Computed values

cubic gallium monophosphide in F-43m, coherent twin boundary on (111), rotation twin, 3% compression along the plane normal, enthalpy at that constant normal stress, repeat distance 34 Å / HSE06 on r2SCAN geometries (remark: not checked against measurements; a shift away from the gap comes only from the repetition) / theoretical bandgap narrowing: -0.005 eV / VBM shift relative to the perfect crystal: -0.007 eV / conduction band offset relative to the perfect crystal (positive upward): -0.002 eV
fluorine incorporated in place of oxygen in an amorphous In-Ga-O network (In-to-Ga ratio of 1 to 1), average of 3 sites where the defect anion has 1 In and 2 Ga neighbors, Fermi level at the CBM, relative to ½F2 and ½O2 / HSE06 hybrid DFT (remark: a learned potential made the glass; not checked against measurements; some sites trap no further electrons) / E_f (q = +1): -0.30 eV
EI fragmentation of gaseous Rh(OH) to Rh⁺ (Rh(OH) + e⁻ → Rh⁺ + OH + 2e⁻) / ωB97M-V//ωB97X-D3(BJ) (remark: not checked against measurements; an atom's spin-orbit lowering may be too small) / E_th (thermochemical, 0 K): 10.33 eV
amorphous In-Ga-Zn oxide (In:Ga:Zn = 1:3:2), Ga atom (bonded to 5 O; 3.36 Å from the defect) at interstitial H (charge -1; as H on metal; nearest metals In at 1.8 Å, Ga at 2.7 Å, Ga at 2.7 Å, Zn at 2.8 Å and Zn at 2.9 Å) / HSE06 on r2SCAN geometries (remark: such values missed their lab check; a learned potential made the glass; usually not the lowest form at this charge) / ⁷¹Ga quadrupole coupling constant (C_Q): 7.5 MHz
one Br atom on free-standing monolayer 1H-WS2 with one S vacancy in the upper face / transition-state theory on rev-vdW-DF2 on r2SCAN+rVV10 geometries (remark: not checked against measurements; bonds of the sheet break open; the atom probably desorbs more easily than it passes; rough, by a factor of ten or more; no tunnelling) / log10 of the rate of crossing the barrier through the sheet in s⁻¹ (from where it lands from above, 25 °C): -127.5 / log10 of the rate of crossing the barrier through the sheet in s⁻¹ (from where it lands from above, 400 °C): -49.7
He–Ca pair (neutral atoms, isolated), lowest-energy state found, classical scattering from the repulsive branch, as a function of c.m. collision energy / scalar-relativistic CCSD(T) (remark: not checked against measurements) / MTCS at 100 eV: 1.32 Å² / MTCS at 300 eV: 0.586 Å² / MTCS at 1000 eV: 0.207 Å² / MTCS at 3000 eV: 0.0620 Å²
gaseous [HfCl4]2 / PBE0-D3(BJ) / dipole moment: 0.00 D / orbital energy of the HOMO: -9.47 eV / theoretical H-L gap: 6.81 eV / ZPVE: 27.3 kJ/mol / absolute entropy at 298 K (standard state): 584 J/(mol K) / harmonic wavenumber of the strongest infrared band: 384 cm-1
the gas-phase dissociation SnH2I⁻ → SnHI⁻ + H / ωB97M-V//ωB97X-D3(BJ) (remark: not checked against measurements) / dissociation energy at 0 K: 2.72 eV
surface reaction MoO2Br2_ads → MoO2Br_ads + Br_ads on Mo(110) with 10.7 × 10¹⁴ cm⁻² of preadsorbed H, 1.12 nm² of surface per periodic cell / harmonic transition-state theory on optB88-vdW//rev-vdW-DF2 (remark: the same calculation in rev-vdW-DF2 missed its lab check on clean surfaces' barriers; it may split as it lands; the layer rearranges into a higher form than its reference, and a lower one may exist; may be too fast, as any rise to the separated fragments isn't counted) / 200 °C forward rate constant, log10(k/s⁻¹): 10.6 / 300 °C forward rate constant, log10(k/s⁻¹): 11.0 / 400 °C forward rate constant, log10(k/s⁻¹): 11.2
a shorted capacitor of polar (Pca21) Hf0.5Zr0.5O2 (001) between W(110) electrodes, 8 cation planes thick, ordered alloy, bcc W strained to fit the film, abrupt single-domain model, polarization counted from cubic fluorite, with 1/6 O added for each outermost cation at its top interface, polarized toward the top interface, at the interface that the polarization points toward / r2SCAN+rVV10 (remark: not checked against measurements) / interfacial O–W contact density (O in the film, W in the electrode): 11.4 per nm² / shortest distance from a film oxygen atom to an electrode tungsten atom: 2.02 Å / ⟨d⟩ of O(film)–W(electrode) contacts: 2.11 Å / interfacial Zr–W contact density (Zr in the film, W in the electrode): 13.9 per nm² / shortest distance from a film zirconium atom to an electrode tungsten atom: 2.82 Å / ⟨d⟩ of Zr(film)–W(electrode) contacts: 3.22 Å
process RuF2Cl2(g) + e⁻ → RuFCl2(g) + F⁺(g) + 2e⁻ / PBE0-D3(BJ)//ωB97X-D3(BJ) (remark: not checked against measurements; a ground state's spin is unsure) / E_th (thermochemical, 0 K): 20.52 eV
O diffusion along the coincidence interface of Rh(111) with O-terminated α-quartz SiO2(0001), 13:4 lattice match, 13.9° rotation, strains of -1.5% and -1.5% in SiO2 / DFT (PBEsol) (remark: the same calculation in r2SCAN missed its lab check; an idealized interface) / segregation energy from the energetically most favorable site in bulk rhodium (negative if exothermic): -2.29 eV
gas-phase formation of Sn(SiH3)Cl3 and SiH3Cl from SnCl4 and Si2H6 by silylation / PW6B95-D3(BJ)//ωB97X-D3(BJ) (remark: not checked against measurements) / enthalpy change of the reaction at 298 K: -57.7 kJ/mol
β-Si3N4(0001) with 6.0 F and 6.0 NH per nm² and adsorbed H2O, molecularly adsorbed at 0.67 per nm² / ωB97M-V//r2SCAN+rVV10 (remark: not checked against measurements) / adsorption energy E_ads (negative = exothermic): -0.42 eV
Si0.5Ge0.5(100)-(2×1), with one H on each dimer atom versus amorphous SiO2 with 4.1 OH per nm², initial uptake of tricarbonyl(trimethylenemethane)ruthenium after the inhibitor (dimethylamino)trimethylsilane (100 Pa; a layer with a one-molecule gap in each cell wherever it stays), gas-phase precursor at a pressure of 10 Pa / transition-state theory on rev-vdW-DF2//r2SCAN+rVV10 (no better than guessing on published processes) (remark: this method missed its lab check on sticking probabilities; first steps on ideal surfaces, not a film's selectivity; one patch of a glass that a learned potential made; the limits are for a further step that takes 1 s or no time; the reference surface relaxed to a lower form; the slab has a lower form; this approach missed its lab check on selectivity; uptake on H-terminated SiGe is rough; uptake on SiO2 is rough) / log10[r_uptake(H-terminated SiGe)/r_uptake(SiO2)] at 250 °C (lower bound): 1.8 / log10 uptake rate ratio (H-terminated SiGe over SiO2, 250 °C, upper bound): 4.3
bare W(110), (cyclopentadienyl)trimethoxohafnium adsorbed on a full inhibitor layer of acetylacetone (enol) (bound by Hacac → C5H7O2* + ½ H2; 2.7 per nm²), 1.48 nm² cell, gas at 10 Pa / transition-state theory on r2SCAN+rVV10 (remark: not checked against measurements; with estimated vibrations) / log₁₀ of the equilibrium fractional surface coverage of the undissociated molecule at 250 °C, reactions excluded: -8.9